DFT results

* Cd2Mg6S5Te3 (space group P3m1, No. 156), (0001)-plane biaxial strain: +0.5%: SevenNet-0 (machine-learned potential) total energy per atom referenced to zero strain 0.329 meV/atom, average of the two in-plane principal stresses (tension taken as positive) 0.381 GPa
* MgSe2Te4Zn5 (space group P3m1, No. 156), under biaxial strain of +2.4% in the (0001) plane, other dimensions fixed: PET-OMat-S (machine-learned potential) total energy per atom referenced to zero strain 9.863 meV/atom, average of the two in-plane principal stresses (tension taken as positive) 2.192 GPa
* TiPd3 (space group Pmmn), -1.5% biaxial strain in the (001) plane: MACE-MPA-0 (machine-learned potential) total energy per atom referenced to zero strain 6.050 meV/atom, average of the two in-plane principal stresses (tension taken as positive) -4.351 GPa
* Sb2Se2Te (space group R3m), +0.75% shear strain between [11-20] and [1-100]: PBEsol+D3(BJ) total energy per atom referenced to zero strain 0.178 meV/atom, tangential stress 0.279 GPa
* Bi2Se (space group P-3m1, No. 164), +0.75% [11-20]/[1-100] shear strain: vdW-DF3-opt1 total energy per atom referenced to zero strain 0.154 meV/atom, tangential stress 0.212 GPa
* Al2C3W5 (space group R-3m, No. 166), under biaxial strain of -4.5% in the (11-20) plane, other dimensions fixed: PET-MAD-S 1.6 (machine-learned potential) total energy per atom referenced to zero strain 97.57 meV/atom, average of the two in-plane principal stresses (tension taken as positive) -29.41 GPa
* BaCrO4 (space group I41/a), -1.5% uniaxial strain along [100]: PET-MAD-S 1.6 (machine-learned potential) total energy per atom referenced to zero strain 0.401 meV/atom, applied uniaxial stress (σ > 0 for tension) -0.505 GPa
* SSe7Sn3Ti (space group P3m1, No. 156), (0001)-plane biaxial strain: -1.5%: PET-MAD-S 1.6+D3(BJ) (machine-learned potential) total energy per atom referenced to zero strain 4.896 meV/atom, average of the two in-plane principal stresses (tension taken as positive) -2.162 GPa
* beta-BaCu2S2, ε_[110] = -1.5%, uniaxial: GGA-PBEsol total energy per atom referenced to zero strain 1.036 meV/atom, applied uniaxial stress (σ > 0 for tension) -1.167 GPa
* FeCoMn (space group Pnma), -1% uniaxial strain along [010]: MEAM (force field) total energy per atom referenced to zero strain 0.740 meV/atom, applied uniaxial stress (σ > 0 for tension) -2.060 GPa
* SSb (space group P-3m1, No. 164), (0001)-plane biaxial strain: +1%: r2SCAN+D3(BJ) total energy per atom referenced to zero strain 1.433 meV/atom, average of the two in-plane principal stresses (tension taken as positive) 0.894 GPa
* tetragonal perovskite barium titanium oxide, +1.8% [100]/[001] shear strain: LDA+U (remark: doubtful) total energy per atom referenced to zero strain 1.632 meV/atom, tangential stress 2.338 GPa